monoclinic EuO₈RbS₂ [C2/c] / DFT (r2SCAN) / phonon contribution to the Helmholtz free energy (T = 50 K) 86 meV per atom / phonon contribution to the Helmholtz free energy (T = 100 K) 83 meV per atom / phonon contribution to the Helmholtz free energy (T = 200 K) 72 meV per atom / phonon contribution to the Helmholtz free energy (T = 298 K) 53 meV per atom / phonon contribution to the Helmholtz free energy (T = 600 K) -36 meV per atom / phonon contribution to the Helmholtz free energy (T = 1000 K) -205 meV per atom
monoclinic Ag₄P₂S₇ [C2/c] / DFT (r2SCAN) / phonon contribution to the Helmholtz free energy (T = 50 K) 38 meV per atom / phonon contribution to the Helmholtz free energy (T = 100 K) 32 meV per atom / phonon contribution to the Helmholtz free energy (T = 200 K) 11 meV per atom / phonon contribution to the Helmholtz free energy (T = 298 K) -21 meV per atom / phonon contribution to the Helmholtz free energy (T = 600 K) -158 meV per atom / phonon contribution to the Helmholtz free energy (T = 1000 K) -398 meV per atom
monoclinic AgCu₃F₆ [C2/m] / DFT (r2SCAN) / phonon contribution to the Helmholtz free energy (T = 50 K) 38 meV per atom / phonon contribution to the Helmholtz free energy (T = 100 K) 35 meV per atom / phonon contribution to the Helmholtz free energy (T = 200 K) 17 meV per atom / phonon contribution to the Helmholtz free energy (T = 298 K) -10 meV per atom / phonon contribution to the Helmholtz free energy (T = 600 K) -136 meV per atom / phonon contribution to the Helmholtz free energy (T = 1000 K) -361 meV per atom
orthorhombic F₃FeK₂O₄S [Pbcn] / r2SCAN+U / phonon contribution to the Helmholtz free energy (T = 50 K) 67 meV per atom / phonon contribution to the Helmholtz free energy (T = 100 K) 65 meV per atom / phonon contribution to the Helmholtz free energy (T = 200 K) 51 meV per atom / phonon contribution to the Helmholtz free energy (T = 298 K) 30 meV per atom / phonon contribution to the Helmholtz free energy (T = 600 K) -71 meV per atom / phonon contribution to the Helmholtz free energy (T = 1000 K) -259 meV per atom
tetragonal Cu₄P₈Si [I4₁/a] / DFT (r2SCAN) / phonon contribution to the Helmholtz free energy (T = 50 K) 49 meV per atom / phonon contribution to the Helmholtz free energy (T = 100 K) 47 meV per atom / phonon contribution to the Helmholtz free energy (T = 200 K) 34 meV per atom / phonon contribution to the Helmholtz free energy (T = 298 K) 12 meV per atom / phonon contribution to the Helmholtz free energy (T = 600 K) -95 meV per atom / phonon contribution to the Helmholtz free energy (T = 1000 K) -293 meV per atom
V(PO4)F [C2/c] / r2SCAN+U / phonon contribution to the Helmholtz free energy (T = 50 K) 89 meV per atom / phonon contribution to the Helmholtz free energy (T = 100 K) 88 meV per atom / phonon contribution to the Helmholtz free energy (T = 200 K) 81 meV per atom / phonon contribution to the Helmholtz free energy (T = 298 K) 69 meV per atom / phonon contribution to the Helmholtz free energy (T = 600 K) -2 meV per atom / phonon contribution to the Helmholtz free energy (T = 1000 K) -148 meV per atom
delta-Al₃Ni₂ / DFT (r2SCAN) / phonon contribution to the Helmholtz free energy (T = 50 K) 48 meV per atom / phonon contribution to the Helmholtz free energy (T = 100 K) 46 meV per atom / phonon contribution to the Helmholtz free energy (T = 200 K) 37 meV per atom / phonon contribution to the Helmholtz free energy (T = 298 K) 17 meV per atom / phonon contribution to the Helmholtz free energy (T = 600 K) -82 meV per atom / phonon contribution to the Helmholtz free energy (T = 1000 K) -271 meV per atom
monoclinic BaFrS₄Sb [P2₁/m] / r2SCAN+rVV10 / phonon contribution to the Helmholtz free energy (T = 50 K) 27 meV per atom / phonon contribution to the Helmholtz free energy (T = 100 K) 20 meV per atom / phonon contribution to the Helmholtz free energy (T = 200 K) -6 meV per atom / phonon contribution to the Helmholtz free energy (T = 298 K) -44 meV per atom / phonon contribution to the Helmholtz free energy (T = 600 K) -201 meV per atom / phonon contribution to the Helmholtz free energy (T = 1000 K) -469 meV per atom
monoclinic ErFNaO₄P [C2/m] / DFT (r2SCAN) / phonon contribution to the Helmholtz free energy (T = 50 K) 76 meV per atom / phonon contribution to the Helmholtz free energy (T = 100 K) 74 meV per atom / phonon contribution to the Helmholtz free energy (T = 200 K) 64 meV per atom / phonon contribution to the Helmholtz free energy (T = 298 K) 46 meV per atom / phonon contribution to the Helmholtz free energy (T = 600 K) -41 meV per atom / phonon contribution to the Helmholtz free energy (T = 1000 K) -211 meV per atom
orthorhombic lead(II) oxide (PbO) [Pnma] / r2SCAN+rVV10 / phonon contribution to the Helmholtz free energy (T = 50 K) 37 meV per atom / phonon contribution to the Helmholtz free energy (T = 100 K) 32 meV per atom / phonon contribution to the Helmholtz free energy (T = 200 K) 10 meV per atom / phonon contribution to the Helmholtz free energy (T = 298 K) -21 meV per atom / phonon contribution to the Helmholtz free energy (T = 600 K) -157 meV per atom / phonon contribution to the Helmholtz free energy (T = 1000 K) -396 meV per atom
Ag4SnP10 [R3m] / DFT (r2SCAN) / phonon contribution to the Helmholtz free energy (T = 50 K) 44 meV per atom / phonon contribution to the Helmholtz free energy (T = 100 K) 41 meV per atom / phonon contribution to the Helmholtz free energy (T = 200 K) 24 meV per atom / phonon contribution to the Helmholtz free energy (T = 298 K) -1 meV per atom / phonon contribution to the Helmholtz free energy (T = 600 K) -119 meV per atom / phonon contribution to the Helmholtz free energy (T = 1000 K) -334 meV per atom
rhombohedral IrLu₆O₁₂ [R3̄] / DFT (r2SCAN) / phonon contribution to the Helmholtz free energy (T = 50 K) 61 meV per atom / phonon contribution to the Helmholtz free energy (T = 100 K) 58 meV per atom / phonon contribution to the Helmholtz free energy (T = 200 K) 47 meV per atom / phonon contribution to the Helmholtz free energy (T = 298 K) 29 meV per atom / phonon contribution to the Helmholtz free energy (T = 600 K) -66 meV per atom / phonon contribution to the Helmholtz free energy (T = 1000 K) -248 meV per atom
orthorhombic CsHoSe₃Zn [Cmcm] / r2SCAN+rVV10 / phonon contribution to the Helmholtz free energy (T = 50 K) 21 meV per atom / phonon contribution to the Helmholtz free energy (T = 100 K) 15 meV per atom / phonon contribution to the Helmholtz free energy (T = 200 K) -12 meV per atom / phonon contribution to the Helmholtz free energy (T = 298 K) -51 meV per atom / phonon contribution to the Helmholtz free energy (T = 600 K) -212 meV per atom / phonon contribution to the Helmholtz free energy (T = 1000 K) -487 meV per atom
monoclinic potassium tetrafluoroargentate(II) (K₂AgF₄) [P2₁/c] / DFT (r2SCAN) / phonon contribution to the Helmholtz free energy (T = 50 K) 35 meV per atom / phonon contribution to the Helmholtz free energy (T = 100 K) 32 meV per atom / phonon contribution to the Helmholtz free energy (T = 200 K) 14 meV per atom / phonon contribution to the Helmholtz free energy (T = 298 K) -14 meV per atom / phonon contribution to the Helmholtz free energy (T = 600 K) -142 meV per atom / phonon contribution to the Helmholtz free energy (T = 1000 K) -371 meV per atom
monoclinic rubidium chlorochromate (RbCrO₃Cl) [P2₁/c] / DFT (r2SCAN) / phonon contribution to the Helmholtz free energy (T = 50 K) 58 meV per atom / phonon contribution to the Helmholtz free energy (T = 100 K) 53 meV per atom / phonon contribution to the Helmholtz free energy (T = 200 K) 32 meV per atom / phonon contribution to the Helmholtz free energy (T = 298 K) 4 meV per atom / phonon contribution to the Helmholtz free energy (T = 600 K) -122 meV per atom / phonon contribution to the Helmholtz free energy (T = 1000 K) -343 meV per atom
monoclinic Ge₂O₆Ti [C2/c] / DFT (r2SCAN) / phonon contribution to the Helmholtz free energy (T = 50 K) 78 meV per atom / phonon contribution to the Helmholtz free energy (T = 100 K) 77 meV per atom / phonon contribution to the Helmholtz free energy (T = 200 K) 69 meV per atom / phonon contribution to the Helmholtz free energy (T = 298 K) 54 meV per atom / phonon contribution to the Helmholtz free energy (T = 600 K) -26 meV per atom / phonon contribution to the Helmholtz free energy (T = 1000 K) -185 meV per atom
hexagonal Fe₂Mn₃Si₃ [P6₃/mcm] / DFT (r2SCAN) / phonon contribution to the Helmholtz free energy (T = 50 K) 47 meV per atom / phonon contribution to the Helmholtz free energy (T = 100 K) 46 meV per atom / phonon contribution to the Helmholtz free energy (T = 200 K) 35 meV per atom / phonon contribution to the Helmholtz free energy (T = 298 K) 15 meV per atom / phonon contribution to the Helmholtz free energy (T = 600 K) -86 meV per atom / phonon contribution to the Helmholtz free energy (T = 1000 K) -278 meV per atom
rhombohedral Mn₃RhS₆ [R3̄] / DFT (r2SCAN) / phonon contribution to the Helmholtz free energy (T = 50 K) 39 meV per atom / phonon contribution to the Helmholtz free energy (T = 100 K) 36 meV per atom / phonon contribution to the Helmholtz free energy (T = 200 K) 22 meV per atom / phonon contribution to the Helmholtz free energy (T = 298 K) -3 meV per atom / phonon contribution to the Helmholtz free energy (T = 600 K) -121 meV per atom / phonon contribution to the Helmholtz free energy (T = 1000 K) -335 meV per atom
tetragonal Al₂Ga₂La [I4/mmm] / DFT (r2SCAN) / phonon contribution to the Helmholtz free energy (T = 50 K) 31 meV per atom / phonon contribution to the Helmholtz free energy (T = 100 K) 27 meV per atom / phonon contribution to the Helmholtz free energy (T = 200 K) 8 meV per atom / phonon contribution to the Helmholtz free energy (T = 298 K) -22 meV per atom / phonon contribution to the Helmholtz free energy (T = 600 K) -156 meV per atom / phonon contribution to the Helmholtz free energy (T = 1000 K) -393 meV per atom
rhombohedral CdO₆Rb₂Se₂ [R3̄m] / DFT (r2SCAN) / phonon contribution to the Helmholtz free energy (T = 50 K) 53 meV per atom / phonon contribution to the Helmholtz free energy (T = 100 K) 49 meV per atom / phonon contribution to the Helmholtz free energy (T = 200 K) 32 meV per atom / phonon contribution to the Helmholtz free energy (T = 298 K) 6 meV per atom / phonon contribution to the Helmholtz free energy (T = 600 K) -111 meV per atom / phonon contribution to the Helmholtz free energy (T = 1000 K) -323 meV per atom
tetragonal Ga₆LaPd [P4/mmm] / DFT (r2SCAN) / phonon contribution to the Helmholtz free energy (T = 50 K) 25 meV per atom / phonon contribution to the Helmholtz free energy (T = 100 K) 20 meV per atom / phonon contribution to the Helmholtz free energy (T = 200 K) -3 meV per atom / phonon contribution to the Helmholtz free energy (T = 298 K) -37 meV per atom / phonon contribution to the Helmholtz free energy (T = 600 K) -185 meV per atom / phonon contribution to the Helmholtz free energy (T = 1000 K) -442 meV per atom
monoclinic CoMn₅O₁₂ [C2/m] / r2SCAN+U+rVV10 / phonon contribution to the Helmholtz free energy (T = 50 K) 83 meV per atom / phonon contribution to the Helmholtz free energy (T = 100 K) 83 meV per atom / phonon contribution to the Helmholtz free energy (T = 200 K) 78 meV per atom / phonon contribution to the Helmholtz free energy (T = 298 K) 67 meV per atom / phonon contribution to the Helmholtz free energy (T = 600 K) 3 meV per atom / phonon contribution to the Helmholtz free energy (T = 1000 K) -136 meV per atom
C12H8CdN10S2 [Aea2] / r2SCAN+rVV10 / phonon contribution to the Helmholtz free energy (T = 50 K) 176 meV per atom / phonon contribution to the Helmholtz free energy (T = 100 K) 174 meV per atom / phonon contribution to the Helmholtz free energy (T = 200 K) 166 meV per atom / phonon contribution to the Helmholtz free energy (T = 298 K) 154 meV per atom / phonon contribution to the Helmholtz free energy (T = 600 K) 96 meV per atom / phonon contribution to the Helmholtz free energy (T = 1000 K) -22 meV per atom
orthorhombic terbium cobaltite (TbCoO₃) [Pnma] / r2SCAN+U / phonon contribution to the Helmholtz free energy (T = 50 K) 70 meV per atom / phonon contribution to the Helmholtz free energy (T = 100 K) 68 meV per atom / phonon contribution to the Helmholtz free energy (T = 200 K) 61 meV per atom / phonon contribution to the Helmholtz free energy (T = 298 K) 46 meV per atom / phonon contribution to the Helmholtz free energy (T = 600 K) -34 meV per atom / phonon contribution to the Helmholtz free energy (T = 1000 K) -196 meV per atom
BaS4O13 [C2/c] / DFT (r2SCAN) / phonon contribution to the Helmholtz free energy (T = 50 K) 96 meV per atom / phonon contribution to the Helmholtz free energy (T = 100 K) 93 meV per atom / phonon contribution to the Helmholtz free energy (T = 200 K) 82 meV per atom / phonon contribution to the Helmholtz free energy (T = 298 K) 64 meV per atom / phonon contribution to the Helmholtz free energy (T = 600 K) -20 meV per atom / phonon contribution to the Helmholtz free energy (T = 1000 K) -182 meV per atom
rhombohedral B₂NiO₆Si [R3̄] / r2SCAN+U / phonon contribution to the Helmholtz free energy (T = 50 K) 113 meV per atom / phonon contribution to the Helmholtz free energy (T = 100 K) 113 meV per atom / phonon contribution to the Helmholtz free energy (T = 200 K) 110 meV per atom / phonon contribution to the Helmholtz free energy (T = 298 K) 102 meV per atom / phonon contribution to the Helmholtz free energy (T = 600 K) 50 meV per atom / phonon contribution to the Helmholtz free energy (T = 1000 K) -67 meV per atom
monoclinic potassium hexaiodotechnetate(IV) (K₂TcI₆) [P2₁/c] / r2SCAN+rVV10 / phonon contribution to the Helmholtz free energy (T = 50 K) 14 meV per atom / phonon contribution to the Helmholtz free energy (T = 100 K) 4 meV per atom / phonon contribution to the Helmholtz free energy (T = 200 K) -31 meV per atom / phonon contribution to the Helmholtz free energy (T = 298 K) -78 meV per atom / phonon contribution to the Helmholtz free energy (T = 600 K) -268 meV per atom / phonon contribution to the Helmholtz free energy (T = 1000 K) -578 meV per atom
rhombohedral Ni₂PtSi₄ [R3̄m] / DFT (r2SCAN) / phonon contribution to the Helmholtz free energy (T = 50 K) 46 meV per atom / phonon contribution to the Helmholtz free energy (T = 100 K) 44 meV per atom / phonon contribution to the Helmholtz free energy (T = 200 K) 31 meV per atom / phonon contribution to the Helmholtz free energy (T = 298 K) 9 meV per atom / phonon contribution to the Helmholtz free energy (T = 600 K) -98 meV per atom / phonon contribution to the Helmholtz free energy (T = 1000 K) -298 meV per atom
monoclinic Ba₂Cs₃Se₆U [C2/m] / r2SCAN+rVV10 / phonon contribution to the Helmholtz free energy (T = 50 K) 16 meV per atom / phonon contribution to the Helmholtz free energy (T = 100 K) 8 meV per atom / phonon contribution to the Helmholtz free energy (T = 200 K) -24 meV per atom / phonon contribution to the Helmholtz free energy (T = 298 K) -67 meV per atom / phonon contribution to the Helmholtz free energy (T = 600 K) -246 meV per atom / phonon contribution to the Helmholtz free energy (T = 1000 K) -542 meV per atom
orthorhombic Al₂NiY [Cmcm] / DFT (r2SCAN) / phonon contribution to the Helmholtz free energy (T = 50 K) 40 meV per atom / phonon contribution to the Helmholtz free energy (T = 100 K) 38 meV per atom / phonon contribution to the Helmholtz free energy (T = 200 K) 24 meV per atom / phonon contribution to the Helmholtz free energy (T = 298 K) 0.0 meV per atom / phonon contribution to the Helmholtz free energy (T = 600 K) -114 meV per atom / phonon contribution to the Helmholtz free energy (T = 1000 K) -324 meV per atom
Mg2ScTaO6 [R3] / DFT (r2SCAN) / phonon contribution to the Helmholtz free energy (T = 50 K) 71 meV per atom / phonon contribution to the Helmholtz free energy (T = 100 K) 70 meV per atom / phonon contribution to the Helmholtz free energy (T = 200 K) 64 meV per atom / phonon contribution to the Helmholtz free energy (T = 298 K) 51 meV per atom / phonon contribution to the Helmholtz free energy (T = 600 K) -26 meV per atom / phonon contribution to the Helmholtz free energy (T = 1000 K) -182 meV per atom
hexagonal IrNi₅ [P6̄2m] / DFT (r2SCAN) / phonon contribution to the Helmholtz free energy (T = 50 K) 35 meV per atom / phonon contribution to the Helmholtz free energy (T = 100 K) 32 meV per atom / phonon contribution to the Helmholtz free energy (T = 200 K) 17 meV per atom / phonon contribution to the Helmholtz free energy (T = 298 K) -9 meV per atom / phonon contribution to the Helmholtz free energy (T = 600 K) -131 meV per atom / phonon contribution to the Helmholtz free energy (T = 1000 K) -351 meV per atom